Q: What does r2SCAN give for the trigonal Nb6C5N (10-10) surface [#162] (13.8 Å film)?
A: The specific surface energy is 3.4 J/m^2.